According to DFT-r2SCAN, TiFeBe4 [F-43m] has a magnetization M of 0.0 μB/atom.
At the DFT-r2SCAN level, Fe2Rb2O3Se [R32, #155] shows an average volume per atom of 21 Å³/atom.